1T-tantalum(IV) selenide (#164), uniaxial [1-100] strain of +2%, laterally clamped
functional: HSE06+D3(BJ)
remark: without LO-TO splitting
highest optical phonon frequency at Γ: 284 1/cm

LaPdTe (#187)
functional: PBEsol
remark: without LO-TO splitting
highest optical phonon frequency at Γ: 194 1/cm

Ba2CuAgCd2S5 (#8), +0.75% isotropic strain within the (001) plane
functional: PBEsol
remark: without LO-TO splitting
highest optical phonon frequency at Γ: 299 1/cm

Ti3Ir2PtAl3 (#189)
functional: SevenNet-l3i5 (machine-learned potential)
remark: without LO-TO splitting
highest optical phonon frequency at Γ: 353 1/cm

Li3NbS3Te (#160), -1% isotropic strain within the (0001) plane
functional: PBEsol
remark: without LO-TO splitting
highest optical phonon frequency at Γ: 476 1/cm

YTiGe (P4/nmm)
functional: HSE06
remark: without LO-TO splitting
highest optical phonon frequency at Γ: 280 1/cm

SrThF6 (#225)
functional: PBEsol
remark: without LO-TO splitting
highest optical phonon frequency at Γ: 558 1/cm

MgCdO2 (#15)
functional: PBEsol
remark: without LO-TO splitting
highest optical phonon frequency at Γ: 551 1/cm

Ti2PtSi2 (#127)
functional: PBEsol
remark: without LO-TO splitting
highest optical phonon frequency at Γ: 491 1/cm

VSi2 (Fddd)
functional: r2SCAN
remark: without LO-TO splitting
highest optical phonon frequency at Γ: 482 1/cm

BaRuTe (#187)
functional: PET-OMat-S (machine-learned potential)
remark: without LO-TO splitting
highest optical phonon frequency at Γ: 206 1/cm

Ag2CdGeS4 (I-4)
functional: HSE06
remark: without LO-TO splitting
highest optical phonon frequency at Γ: 376 1/cm